Calculated properties

ωB97X-D3(BJ) gives the gas-phase silylation TS for WCl5 + Si2H6 → W(SiH3)Cl4 + SiH3Cl (doublet-state reaction) an abs(ν_imag) of 200 cm-1, a W–H bond length (additional bond between the reactants) of 1.84 Å, a W-H MBO (additional reactant–reactant bond) of 0.43, a net Hirshfeld charge on the first reactant moiety of -0.06 e and a summed atomic spin populations Σρ_spin of the reactant 1 fragment of 0.48.